Simulation summary

[PBEsol] NiSi, slab cut parallel to the (001) plane, about 14 Å thick, with Co for the outermost Ni: work function = 4.59 eV
[RPBE] ordered AlAs0.25P0.75 (P-43m): me* = 0.31 m₀
[PBEsol] α-Zr, neutral monovacancy (V(Zr)), 36-atom cell: mean outward relaxation of the nearest neighbours around the defect = -0.023 angstrom, largest atomic shift in the host crystal = 0.041 angstrom
[HSE06@PBE] MgO (F-43m), (110) surface, 6.5 Å film: computed energy band gap = 4.43 eV [experiment: bulk MgO (rock-salt, Fm-3m): band gap = 8.0 eV (approximate value)]